## ordered W<sub>0.5</sub>Mo<sub>0.5</sub>N [P6<sub>3</sub>/mmc]
PBE results
a-axis lattice constant: 2.854 Å
unit-cell edge length c: 11.53 Å

## Cu<sub>4</sub>BN<sub>2</sub>Cl [P4/mmm]
PBEsol results
a-axis lattice constant: 3.925 Å
unit-cell edge length c: 6.140 Å

## Bi2CdS4 [I-42d]
PBE results
a-axis lattice constant: 9.575 Å
unit-cell edge length c: 8.266 Å
density ρ: 5.772 g cm⁻³
mean nearest-neighbour (NN) spacing: 2.633 Å
mean interatomic distance between cadmium and its 4 nearest neighbouring atoms: 2.599 Å

## Ir2PdNiSi4 [Pm]
PBEsol results
a-axis lattice constant: 5.390 Å
b-axis length: 3.413 Å
unit-cell edge length c: 5.974 Å
density ρ: 10.00 g cm⁻³
mean nearest-neighbour (NN) spacing: 2.373 Å
interaxial angle β in the conventional cell: 90.36 deg

## ordered HfGe<sub>0.5</sub>Si<sub>0.5</sub>O<sub>4</sub> [I-4m2], Ta on the Ge site (Ta<sub>Ge</sub>), 1 out of 4
PBEsol results
a-axis lattice constant: 6.643 Å
unit-cell edge length c: 6.173 Å
average bond length at the dopant site (4 nearest neighbors): 1.876 Å
relative change in volume per atom: 1.413 %

## MgAuCa<sub>6</sub> [C2/m]
PBE results
a-axis lattice constant: 12.45 Å
b-axis length: 5.812 Å
unit-cell edge length c: 8.136 Å
density ρ: 2.752 g cm⁻³
mean nearest-neighbour (NN) spacing: 3.184 Å
interaxial angle β in the conventional cell: 108.8 deg

## GaAuO<sub>2</sub> [P6<sub>3</sub>/mmc]
PBE results
a-axis lattice constant: 3.053 Å
unit-cell edge length c: 12.44 Å

## ordered Sb<sub>2</sub>Se<sub>0.5</sub>S<sub>2.5</sub> [P2<sub>1</sub>/m], As on the Se site (As<sub>Se</sub>), 1 out of 4
PBEsol results
a-axis lattice constant: 10.84 Å
b-axis length: 3.846 Å
unit-cell edge length c: 11.51 Å
average bond length at the dopant site (3 nearest neighbors): 2.697 Å
relative change in volume per atom: -0.425 %

## Ni<sub>2</sub>Ge [P6<sub>3</sub>/mmc], Si on the Ge site (Si<sub>Ge</sub>), 1 out of 12
PBEsol results
a-axis lattice constant: 3.966 Å
unit-cell edge length c: 5.006 Å
average bond length at the dopant site (11 nearest neighbors): 2.470 Å
relative change in volume per atom: -0.561 %

## Nb2N [P-3m1], V substituting for Nb, 1 in 18
PBE results
a-axis lattice constant: 3.121 Å
unit-cell edge length c: 4.840 Å
average bond length at the dopant site (3 nearest neighbors): 2.075 Å
relative change in volume per atom: -1.100 %

## GaIn<sub>2</sub>NAs<sub>2</sub> [I-4m2]
PBE results
a-axis lattice constant: 4.005 Å
unit-cell edge length c: 16.92 Å
density ρ: 5.668 g cm⁻³
mean nearest-neighbour (NN) spacing: 2.375 Å
mean interatomic distance between nitrogen and its 4 nearest neighbouring atoms: 2.286 Å

## In3GaAs4 [R3m], Hg substituting for In (site 3 of 3), 1 in 12
PBE results
a-axis lattice constant: 4.286 Å
unit-cell edge length c: 42.30 Å
average bond length at the dopant site (4 nearest neighbors): 2.651 Å
relative change in volume per atom: -0.101 %

## 2H-PbI<sub>2</sub> [P-3m1], biaxially strained by -0.75% in the (0001) plane
PBE+D3(BJ) results
a-axis lattice constant: 4.524 Å
unit-cell edge length c: 7.027 Å
measured: unstrained PbI2 (2H, P-3m1): a = 4.558, c = 6.986 Å

## AgCuAl2 [R3m], Au substituting for Cu, 25% Au
PBE results
a-axis lattice constant: 2.910 Å
unit-cell edge length c: 26.09 Å
average bond length at the dopant site (12 nearest neighbors): 2.823 Å
relative change in volume per atom: 2.264 %

## Nb<sub>2</sub>Ta<sub>2</sub>C<sub>3</sub> [R3m]
PBE results
a-axis lattice constant: 3.133 Å
unit-cell edge length c: 30.75 Å

## Nb<sub>2</sub>CuKO<sub>6</sub> [R32]
PBE results
a-axis lattice constant: 5.455 Å
unit-cell edge length c: 14.14 Å

## CsCl-type HgCa
r2SCAN results
a-axis lattice constant: 3.759 Å
measured: a = 3.759 Å (CsCl type)

## α-Ta, Mo at a substitutional site (Mo<sub>Ta</sub>), dopant: Mo, 12.5%
PBE results
a-axis lattice constant: 3.297 Å
average bond length at the dopant site (8 nearest neighbors): 2.856 Å
relative change in volume per atom: -1.831 %

## ordered Mg<sub>0.75</sub>Zn<sub>0.25</sub>O [P2/m], Al on the Zn site (Al<sub>Zn</sub>), 1 out of 4
r2SCAN results
a-axis lattice constant: 5.182 Å
b-axis length: 2.998 Å
unit-cell edge length c: 9.939 Å
average bond length at the dopant site (6 nearest neighbors): 1.959 Å
relative change in volume per atom: 1.016 %

## Ni<sub>6</sub>Pt<sub>3</sub>Fe<sub>2</sub>Mn [Pmm2], Li on the Ni site (Li<sub>Ni</sub>) (site 1 of 6), dopant: Li, 8.33%
PBEsol results
a-axis lattice constant: 3.634 Å
b-axis length: 3.619 Å
unit-cell edge length c: 10.99 Å
average bond length at the dopant site (12 nearest neighbors): 2.595 Å
relative change in volume per atom: 0.189 %

## PbZn [Pm-3m], Mg on the Zn site (Mg<sub>Zn</sub>), 1 out of 16
r2SCAN results
a-axis lattice constant: 3.618 Å
average bond length at the dopant site (8 nearest neighbors): 3.244 Å
relative change in volume per atom: 0.637 %

## NiCO3 [R-3c], N substituting for O, 8.33% N
PBE results
remark: not the ground state
a-axis lattice constant: 4.616 Å
unit-cell edge length c: 14.80 Å
mean dopant–nearest-neighbour distance: 1.309 Å
relative change in volume per atom: -1.549 %

## chalcopyrite ZnGeAs<sub>2</sub>
PBE results
a-axis lattice constant: 5.756 Å
unit-cell edge length c: 11.37 Å
measured: a = 5.672, c = 11.153 Å (chalcopyrite, 298 K)

## Zn4SSeTe2 [P3m1], Cd substituting for Zn (next to 1 S and 3 Te), 1 in 16
PBE results
a-axis lattice constant: 4.181 Å
unit-cell edge length c: 13.68 Å
average bond length at the dopant site (4 nearest neighbors): 2.686 Å
relative change in volume per atom: 1.469 %

## Sc4InN5 [C2/m]
PBE results
a-axis lattice constant: 10.66 Å
b-axis length: 3.230 Å
unit-cell edge length c: 7.884 Å

## ScGe2SbTe5 [P3m1], Se substituting for Te (next to 3 Sb), 1 in 20
rVV10 results
a-axis lattice constant: 4.271 Å
unit-cell edge length c: 17.25 Å
average bond length at the dopant site (3 nearest neighbors): 2.833 Å
relative change in volume per atom: -0.757 %

## ordered ZnS<sub>0.5</sub>Se<sub>0.5</sub> [P-4m2], Cl on the Se site (Cl<sub>Se</sub>), (001)-oriented, in-plane biaxial strain of +3%, 1 of 8 sites doped
PBE results
a-axis lattice constant: 4.073 Å
unit-cell edge length c: 5.467 Å
average bond length at the dopant site (4 nearest neighbors): 2.659 Å
relative change in volume per atom: 1.397 %

## sinoite (Si<sub>2</sub>N<sub>2</sub>O), Ga on the Si site (Ga<sub>Si</sub>), 1 out of 12
PBE results
a-axis lattice constant: 9.050 Å
b-axis length: 5.579 Å
unit-cell edge length c: 4.943 Å
average bond length at the dopant site (4 nearest neighbors): 1.884 Å
relative change in volume per atom: 2.493 %

## ordered GaP<sub>0.25</sub>As<sub>0.75</sub> [R3m], Te on the As site (Te<sub>As</sub>) (site 1 of 3), dopant: Te, 16.7%
PBEsol results
a-axis lattice constant: 3.983 Å
unit-cell edge length c: 40.10 Å
average bond length at the dopant site (4 nearest neighbors): 2.709 Å
relative change in volume per atom: 4.328 %

## ordered CdS<sub>0.2</sub>Te<sub>0.8</sub> [Cm], Bi on the Te site (Bi<sub>Te</sub>) (site 1 of 4), 1 out of 12
r2SCAN results
a-axis lattice constant: 7.850 Å
b-axis length: 4.537 Å
unit-cell edge length c: 18.89 Å
average bond length at the dopant site (4 nearest neighbors): 2.844 Å
relative change in volume per atom: 0.443 %

## Hf<sub>3</sub>Mg<sub>2</sub>O<sub>8</sub> [P6<sub>3</sub>mc], Cu on the Mg site (Cu<sub>Mg</sub>) (4-fold site), 1 out of 4
r2SCAN results
a-axis lattice constant: 6.306 Å
unit-cell edge length c: 9.205 Å
average bond length at the dopant site (4 nearest neighbors): 2.038 Å
relative change in volume per atom: -0.424 %

## BiSbSe<sub>2</sub>Te [Cm], Cl on the Se site (Cl<sub>Se</sub>) (site 1 of 4), 1 out of 12
r2SCAN+D3(BJ) results
remark: doubtful
a-axis lattice constant: 7.354 Å
b-axis length: 12.54 Å